HSE run on LaIrPt [P-6m2] (remark: doubtful: it includes the strain energy of another functional's geometry) finished: heat of formation = -0.88 eV/atom
r²SCAN run on Ga₂Al₂PSb₃ [R3m] finished: heat of formation = -0.27 eV/atom
RPA@PBEsol run on Mn3W3Si2 [R32] (remark: doubtful: it includes the strain energy of another functional's geometry) finished: heat of formation = -0.10 eV/atom
SevenNet-0 (machine-learned potential) run on ZnIn₂S₂Se₂ [C2] finished: heat of formation = -0.62 eV/atom
r²SCAN run on RuCuGa₂ [Fm3̄m] finished: heat of formation = -0.14 eV/atom
optB88-vdW run on Mg3CuAl3Ge2 [P-62m] (remark: doubtful: it includes the strain energy of another functional's geometry) finished: heat of formation = -0.20 eV/atom
SevenNet-0 (machine-learned potential) run on Nb3C [Immm] finished: heat of formation = -0.38 eV/atom
HSE run on Zn₃In₂O₆ [R3m] finished: heat of formation = -1.51 eV/atom